Simulation summary

## tetragonal Y2TeO6 (I-42m)
rMS-RPBEl results
ΔHf: -2.21 eV atom⁻¹

## Sr6Al2O (Fm-3m)
DFT (PBEsol) results
remark: without LO-TO splitting
maximum zone-center phonon frequency (no LO-TO splitting): 266 1/cm

## trigonal Ga2InPAs2 (P3m1), (0001) biaxial strain, ε = +3%
HSE06 hybrid DFT results
cell volume per atom: 25.0 A^3/atom

## tetragonal Zr4N2O5 (I4cm), (110) biaxial strain, ε = -1%
DFT (PBEsol) results
cell volume per atom: 11.6 A^3/atom

## hexagonal Co12Ag3Pd intermetallic (P-6m2)
EAM (force field) results
wavenumber of the lowest-lying optical phonon at the Brillouin zone centre (negative if imaginary): 72.44 1/cm

## SiO2 (P21)
HSE06+BSE results
binding energy Eb of the lowest-energy direct exciton: 1.423 eV
n(589 nm) with excitonic effects: 1.507
experiment: SiO2 (amorphous): refractive index = 1.458 (visible); SiO2 (α-quartz, P3121): exciton binding energy = 0.6 eV (single crystal, approximate, absorption edge minus first exciton peak)

## tetragonal magnesium silver hafnium selenide MgAg2HfSe4 (I-4)
HSE12s results
calculated VBM–CBM gap: 2.90 eV

## cubic inverse perovskite Ca3GeO, (001) biaxial strain, ε = +1%
PET-OMAD-S (machine-learned potential) results
strain energy: 1.748 meV/atom
direction-averaged in-plane stress σip (positive for tension): 1.356 GPa

## tetragonal cesium silver cadmium selenide CsAgCdSe2 (I-4m2), at the lattice parameters of CsAgCdTe2
evGW0@r2SCAN results
photon energy at which the absorption coefficient reaches 10 μm⁻¹: 2.980 eV
power reflection coefficient at 589 nm: 18.01 %
optical constant n at 589 nm: 2.446
imaginary refractive index (589 nm): 0.243
optical constant n at 193 nm: 2.264
imaginary refractive index (193 nm): 1.359

## rhombohedral potassium trichloride (R-3m)
DFT (PBEsol) results
cell volume per atom: 38.4 A^3/atom

## triclinic Cu2Ga2Se2TeS (P1)
r2SCAN0 results
calculated VBM–CBM gap: 2.33 eV

## rhombohedral zirconium niobium selenide ZrNb3Se8 (R-3m)
r2SCAN meta-GGA results
average DOS within approximately ±0.4 eV of the Fermi level: 0.510 states/eV per atom

## triclinic C7H7BrN2O (P-1)
HSE06+D3(BJ) results
remark: doubtful: it includes the strain energy of another functional's geometry
ΔHf: -0.24 eV atom⁻¹

## triclinic Fe2Si8As3P5 (P1), P1-type order, 53% pairs of dissimilar atoms
MS0 results
remark: doubtful: it includes the strain energy of another functional's geometry
energy relative to the P1 ordering with 58% unlike pairs: -8.964 meV/atom

## monoclinic MoIrNi intermetallic (P2_1/m), (001) biaxial strain, ε = -1%
SOGGA results
average DOS within approximately ±0.2 eV of the Fermi level: 0.755 states/eV per atom

## hexagonal NbIrCo intermetallic (P6_3/mmc)
HSE06 hybrid DFT results
remark: without LO-TO splitting
maximum zone-center phonon frequency (no LO-TO splitting): 245 1/cm

## cubic ZrCo4Cu intermetallic (F-43m), ferromagnetic alignment
BLYP results
calculated VBM–CBM gap: 0.00 eV

## Y3TiO6 (R3)
PBEsol+U results
largest on-site spin moment: 0.870 μ_B

## ilmenite-type calcium metastannate
LMBJ results
calculated minimum direct energy gap: 5.568 eV

## orpiment (As2S3) (P21/c), -2% biaxial strain in the (010) plane
PET-OMat-S+D3(BJ) (machine-learned potential) results
strain energy: 5.368 meV/atom
direction-averaged in-plane stress σip (positive for tension): -2.005 GPa

## orthorhombic Nb3Ru5Ni4 intermetallic (Pmmm)
DFT (PBEsol) results
K0: 268 GPa

## cubic niobium germanide Nb7Ge (Pm-3)
HSE06 hybrid DFT results
calculated VBM–CBM gap: 0.00 eV

## orthorhombic Fe5PtPdNi intermetallic (Immm)
r2SCAN meta-GGA results
average DOS within approximately ±0.4 eV of the Fermi level: 0.701 states/eV per atom
degree of spin polarisation around EF: -62.33 %
largest on-site spin moment: 2.993 μ_B

## tetragonal tin mercury zinc telluride SnHgZnTe3 (I4mm), external pressure of 1 GPa
AM05 results
average DOS within approximately ±0.2 eV of the Fermi level: 0.357 states/eV per atom